Within r²SCAN+rVV10, the Au(110)/AlPO4(10-10) interface, coincidence cell 2 is found to have a shortest distance across the interface of 2.37 Å.
Within r²SCAN+rVV10, the Pd(110)/cubic LaAlO3(110) interface is found to have a shortest distance across the interface of 1.99 Å and an interface dipole potential of 0.431 eV.
Within r²SCAN+rVV10, Fm-3m Al(110) on Fm-3m SrTe(100), fit 2 is found to have a shortest distance across the interface of 2.89 Å and an interface dipole potential of 1.02 eV.
Within r²SCAN+rVV10, the MnPt(001)/ZnGa2Se4(100) interface is found to have a shortest distance across the interface of 2.51 Å and an interface dipole potential of -0.879 eV.